formula & theory & remark & surface reaction energy ΔE, each adsorbate in its own cell [eV] \\
\hline
reaction HCl* → Cl* + H* on Al/Cu-terminated η2-CuAl(001) (axes b < c < a) & RPBE//rev-vdW-DF2 & not checked against measurements & -1.66 \\